{"compound": "polar orthorhombic (Pca21) Hf0.5Zr0.5O2", "system": "(011) film at +3% biaxial strain, one quasi-random Hf16Zr16O64 cell, uniform polarization reversal with the polar and spacer layers swapping roles", "method": "r²SCAN+rVV10", "remark": "not checked against measurements", "switching barrier [meV per formula unit]": 38.3, "spontaneous polarization (half the charge switched along c) [μC/cm²]": 44.2, "spontaneous polarization (normal to the film) [μC/cm²]": 30.3}
{"compound": "V_O in amorphous In-Ga-Zn-O (In:Ga:Zn = 1:1:4 at. ratio)", "system": "site-averaged (3 sites), O site coordinated by 1 In + 3 Zn", "method": "HSE06 hybrid DFT", "remark": "a learned potential made the glass; not checked against measurements; the RPA puts such levels lower in energy; some of its traps are shallow in r2SCAN, and may ionise in a larger cell", "transition level below conduction band (+2/0, after any downhill hop at each charge) [eV]": 0.00}
{"compound": "fluorine-terminated m-HfO2(-111) with a F surface density of 18.3 nm⁻²", "system": "reaction Hf* + 4 F* + Hhfac(g) → Hf vacancy + HfF3(hfac)(g) + HF(g) at a top Hf atom (originally bonded to 6 F; already out on the surface, 6.3 Å from its lattice site), for a reconstructed variant of the surface, lateral cell area 1.31 nm²", "method": "RPBE//r²SCAN+rVV10", "remark": "r2SCAN+rVV10 missed its lab check on which materials etch; the surface has many rebuilt forms, and lower ones may exist; the surface is metastable, as it has a lower form", "overall reaction energy per atom removed [eV]": 1.11}
{"compound": "a regular O atom near the interface of SiO2 on 4H-SiC(1-100)", "system": "2.0 Å into the amorphous SiO2 from interface 1, total charge +1, reaction: among the atoms of H in a bond of the channel, a step that breaks C-H and forms O-H", "method": "HSE06 + transition-state theory with a kT/h prefactor", "remark": "one path at one site in one model; a more direct path may be much lower; the products have a lower arrangement; not checked against measurements", "log10 of the zero-point-corrected reverse rate per second (at 125 °C)": -4.4, "log10 of the zero-point-corrected reverse rate per second (at 400 °C)": 2.9}
{"compound": "amorphous InZnO_x (In/Zn = 1/5)", "system": "12 O atoms (those within 4 Å of the defect) at interstitial H (charge -1; as H on metal; nearest metals In at 1.8 Å, Zn at 1.8 Å, Zn at 2.8 Å, Zn at 2.9 Å and Zn at 3.0 Å)", "method": "r2SCAN meta-GGA", "remark": "not checked against measurements; a learned potential made the glass; usually not the lowest form at this charge; without the cell's charged background, about 0.2 eV higher per unit of positive charge", "mean initial-state O 1s binding-energy shift (relative to the same atoms without the defect) [eV]": -0.20}
{"compound": "hydroxylated m-HfO2(-111) surface (OH coverage: 2.3 nm⁻² terminal, 2.3 nm⁻² bridging)", "system": "band of the Ti-Cl stretch of Cl bonded to Ti (mixed with the antisymmetric Hf-O stretch of O bonded to three Hf and Ti; antisymmetric Hf-O stretch of OH bonded to two Hf; one mode per cell) at the reacting site after the step O-H* + TiCl4 → O-TiCl3* + HCl, cell area 1.3 nm²", "method": "r²SCAN+rVV10", "remark": "the product may have lower forms; less sure, as it couples to atoms that were held", "share of the named motion in the band [%]": 45}
{"compound": "Ge(100)-(2×1) with 0.5 ML SH and 0.5 ML H (one of each on every dimer, SH all on one side of the row)", "system": "band of the antisymmetric C-H stretch of CH3 bonded to N (the higher in wavenumber of 2 such; 3 modes per cell) at the reacting site after the step S-H* + Hf(NMe2)4 → S-Hf(NMe2)3* + HNMe2, cell area 1.3 nm²", "method": "DFT (PBEsol)", "remark": "not checked against measurements; the product may have lower forms; rough, from few k-points", "infrared intensity (per cell, summed over both in-plane directions) [km/mol]": 46}
{"compound": "RhSi", "space_group": "Pnma", "system": "Be on Si's site", "method": "r2SCAN meta-GGA", "Bader charge of Be [e]": 1.50, "magnetic moment of Be [μB]": 0, "relaxation volume [Å³]": -4.0, "shortest Be-Rh distance [Å]": 2.39, "shortest Be-Si distance [Å]": 2.58}
{"compound": "F on O's site in amorphous In-Ga-Zn oxide (In:Ga:Zn = 10:1:1)", "system": "mean over sites", "method": "HSE06 (relaxed in HSE06) + transition-state theory with r²SCAN prefactors", "remark": "a learned potential made the glass; not checked against measurements; a lower hop is often missed; one hop doesn't show how mobile it is", "log10 of the lowest-barrier hop's rate per second (charge +1, F moves to another place, at 100 °C)": -9.9, "log10 of the lowest-barrier hop's rate per second (charge +1, F moves to another place, at 250 °C)": -3.2, "log10 of the lowest-barrier hop's rate per second (charge +1, F moves to another place, at 400 °C)": 0.5}
{"compound": "zero-bias MIM junction of FE ZrO2(001) (Pca2_1) with W(110) on both sides", "system": "8 cation planes thick, bcc W strained to fit the film, abrupt single-domain model, polarization counted from cubic fluorite, with 1/2 N added for each outermost cation at its top interface, polarized toward the top interface", "method": "HSE06 band edges on the r²SCAN+rVV10 line-up", "remark": "this method missed its lab check", "electron barrier (interface that the polarization points away from) [eV]": 1.95, "electron barrier (interface that the polarization points toward) [eV]": 1.87, "hole barrier (interface that the polarization points away from) [eV]": 3.61, "hole barrier (interface that the polarization points toward) [eV]": 3.69}
{"compound": "clean Mo(110)", "system": "F atom (bonded to 3 Mo of the surface; one of 2 alike) of reacted hexafluorobutadiene (split into C4F4 (on Mo) and 2 × F (on Mo)), adsorption density 0.89 nm⁻²", "method": "r²SCAN ΔSCF on r²SCAN+rVV10 geometries", "remark": "not checked against measurements; other products may be lower", "core-level F 1s binding-energy shift (relative to F bonded to C in gaseous C4F6, a weighted mean over 6 such atoms, after adding the adsorbate-free surface's work function) [eV]": -5.03, "initial-state part of the F 1s shift (relative to F bonded to C in gaseous C4F6, a weighted mean over 6 such atoms, after adding the adsorbate-free surface's work function) [eV]": -1.11, "final-state (screening) part of the F 1s shift (relative to F bonded to C in gaseous C4F6, a weighted mean over 6 such atoms, after adding the adsorbate-free surface's work function) [eV]": -3.92}
{"compound": "α-AlF3(01-12) at the pentacoordinated surface site", "system": "reaction Al* + F* + CH3COOH(g) → Al(CH3COO)* + HF(g) at a top Al atom (originally bonded to 5 F), 1.92 nm² surface cell", "method": "r²SCAN+rVV10", "remark": "not checked against measurements", "reaction energy of the ligand's uptake [eV]": -1.27}